Calculated properties

## cubic W (space group Im3̄m), Ru impurity on the (110) surface, (5 4 1̄) vicinal slab, no reconstruction, steps ∥ [11̄1], terraces 11.6 Å across, 1 step-bound Ru adatom/8.2 Å of step
r2SCAN+rVV10 on rescaled PBEsol geometries results
local magnetic moment on Ru: 0.0 μ_B